Calculated properties

Q: What does PET-OMat-S (machine-learned potential) give for Zn2SeTe (Pmmm, No. 47)?
A: The shear modulus (Hill average) is 29.99 GPa, the Young's modulus (Hill average) is 77.93 GPa, the highest zone-centre vibration of the computed cell is 168.0 cm⁻¹, the Poisson's ratio (Hill average) is 0.299, the longitudinal speed of sound in a polycrystal is 4.045 km/s and the transverse speed of sound in a polycrystal is 2.164 km/s.

Task: estimate the revPBE result for CoSi (F-43m, No. 216) (remark: doubtful: it includes the strain energy of another functional's geometry).
Answer: energy relative to the P213 structure 959.5 meV/atom

Task: estimate the PBEsol result for HfPtSi2 (Pmc21).
Answer: density of states within about 0.2 eV of the Fermi level 0.488 states/eV per atom

Q: What does PBEsol give for InGa4AlP6 (Cm, No. 8) (+1.5% biaxial strain in the (100) plane)?
A: The longest distance from Ga to its first shell of neighbours is 2.408 Å and the strain normal to the (100) plane is -0.891 %.

Task: estimate the SCAN result for ZrN (Fm-3m) (on the lattice of TiN).
Answer: density of states within about 0.2 eV of the Fermi level 0.252 states/eV per atom and mean Fermi velocity 12.48 10⁵ m/s

Task: estimate the r²SCAN+D3(BJ) result for AlB3P4 (C2/m, No. 12).
Answer: volume 16.3 Å³/atom

Task: estimate the PBE result for PdNi2 (P63/mmc).
Answer: formation energy 0.16 eV/atom

Task: estimate the PBEsol result for InGaAl2As2Sb2 (C2, No. 5) (remark: doubtful: it includes the strain energy of another functional's geometry).
Answer: formation energy -0.21 eV/atom

Task: estimate the PBE+U result for NaScCrO4 (P21, No. 4).
Answer: largest spin moment on one atom 2.170 μB

Task: estimate the PBE result for MnMoGa2 (P21/m).
Answer: formation energy -0.04 eV/atom

Task: estimate the r2SCAN result for Bi2Ni2Ga2O9 (Pbam, No. 55).
Answer: largest spin moment on one atom 0.950 μB

Task: estimate the PBEsol result for LuYAl2O6 (R32, No. 155).
Answer: hole mass (harmonic mean over directions) 0.891 m_e

Task: estimate the SCAN result for FeNiB (Ima2, No. 46).
Answer: density of states within about 0.2 eV of the Fermi level 0.515 states/eV per atom, spin polarisation near the Fermi level -58.82 % and largest spin moment on one atom 2.480 μB

Task: estimate the r²SCAN+rVV10 result for AlB7N8 (Cmm2).
Answer: calculated band gap 4.53 eV

Task: estimate the RPBE result for Ta3WC4 (P2/m).
Answer: density of states within about 0.4 eV of the Fermi level 0.344 states/eV per atom

Q: What does r2SCAN give for BSbO4 (P3121, No. 152)?
A: The mean electron effective mass is 0.48 m_e.